Simulation summary

| Formula | Space group | Case | Method | Remark | Highest phonon wavenumber at q = 0 (without LO–TO splitting) [cm⁻¹] |
|---|---|---|---|---|---|
| MnCuYGe₂ | I4̄m2, tetragonal | uniaxial [110] strain of -1.5% | MACE-MPA-0 (machine-learned potential) | without LO-TO splitting | 226 |
| PdBaGe₃ | I4mm, tetragonal | uniaxial [110] strain of -1% | r2SCAN meta-GGA | without LO-TO splitting | 204 |